Calculated properties

Compound; Symmetry; Case; Theory; Remark; Binding energy to the dislocation (positive if they attract, charge +1) [eV]; Binding energy to the dislocation (positive if they attract, charge 0) [eV]
Si (silicon); Fd-3m; interstitial Cu at the full screw dislocation core, Burgers vector 1/2⟨110⟩, line along ⟨110⟩, core structure: glide set, reconstructed with a double period, one defect per 15.4 Å of line; r2SCAN; "this method missed its lab check; the clean core has a lower form, which was corrected for"; 0.54; 0.77